DFT results

compound; space group; functional; average linear thermal expansion coefficient at 300 K (HSE06) [×10⁻⁶ K⁻¹]; mean αL (HSE06, 300–1000 K) [×10⁻⁶ K⁻¹]; HSE06-calculated mean Grüneisen constant at 300 K; isochoric temperature derivative of pressure at 300 K from the HSE06 hybrid functional [MPa/K]
FeDyO3; #161; hybrid HSE06, quasi-harmonic to first order; 6.1; 7.5; 0.90; 2.54